Computed values

[GFN1-xTB (tight binding)] SiGe in P21/m, +2% biaxial strain in the (001) plane: frequency of the lowest Γ-point optical mode (negative values denote imaginary frequencies) = 71.51 cm-1
[GFN1-xTB (tight binding)] Mo4S7Se in Cm, -0.8% biaxial strain in the (100) plane (remark: doubtful: it relaxed to a cell whose proportions differ from the given one's by over 8%): theoretical bandgap = 1.02 eV
[LDA] hexagonal SbI₃ in P6₃, hexagonal (remark: doubtful; without LO-TO splitting): ω_max(Γ) = 139 cm-1 [expt.: SbI3 (R-3): highest zone-centre phonon 177 cm⁻¹ (powder, Au mode, dispersed in Nujol, infrared absorption)]
[PW91] rhombohedral ordered Ge₀.₉Si₀.₁ in R3m, rhombohedral: orientationally averaged effective hole mass (harmonic average) = 0.063 m₀
[PBEsol] ZrTi3MoN5 in R3m, -2.4% biaxial strain in the (0001) plane: density of states within about 0.2 eV of the Fermi energy = 0.367 states/eV per atom, energy relative to the unstrained structure = 18.58 meV/atom, avg. in-plane stress (+ = tension) = -12.62 GPa
[PET-OMat-S+D3(BJ) (machine-learned potential)] In3GaSe3S in P3m1, at 8 GPa (remark: without LO-TO splitting): ω_max(Γ) = 310 cm-1
[LDA] trigonal GaAl₂AsSb₂ in P3m1, trigonal: theoretical min. direct gap = 0.297 eV
[PBEsol] InGaP2 in Cm, -0.5% biaxial strain in the (001) plane: maximum distance from In to its first-shell neighbors = 2.563 Å, out-of-plane strain normal to (001) = 0.412 %
[PBEsol] Sc2InAl2N5 in R-3m, -1% uniaxial strain along [0001]: energy relative to the unstrained structure = 1.390 meV/atom, σ_uniaxial (tensile > 0) = -4.185 GPa
[r²SCAN] ordered W₀.₅Mo₀.₅Se₂, two-dimensional crystal, +2% biaxial strain in its plane: ⟨dNN⟩ = 2.545 Å, thickness excluding van der Waals radii = 3.276 Å, d_min(Mo–first shell) = 2.549 Å, maximum distance from Mo to its first-shell neighbors = 2.556 Å
[r²SCAN] trigonal La₂BiAl₃O₉ in P3̄m1, trigonal: mean atomic volume = 10.8 Å^3/atom
[PBE+D3(BJ)] monoclinic Sb₂AsPF in C2/m, monoclinic, +1% biaxial strain in the (001) plane: cell parameter a = 11.00 Å, unit-cell parameter b = 3.957 Å, c = 11.22 Å, crystallographic density Dx = 5.569 g/cm3, ⟨dNN⟩ = 2.378 Å, d_min(As–first shell) = 2.477 Å
[SevenNet-l3i5 (machine-learned potential)] SnGe3Si8 in P3m1: formation energy = 0.07 eV/atom
[PBE] MgLa2O4 in I4/mmm, +1.6% biaxial strain in the (001) plane: energy relative to the unstrained structure = 5.033 meV/atom, avg. in-plane stress (+ = tension) = 3.575 GPa
[PBEsol] cubic MnLi in Pm3̄m, cubic (remark: not the ground state): density of states within about 0.2 eV of the Fermi energy = 0.988 states/eV per atom, average band velocity magnitude at EF = 2.373 10⁵ m/s, spin polarization around the Fermi energy = -72.97 %, largest atomic spin magnetic moment = 3.552 μ_B
[SevenNet-0 (machine-learned potential)] AuCuIn in P63/mmc: mean atomic volume = 17.3 Å^3/atom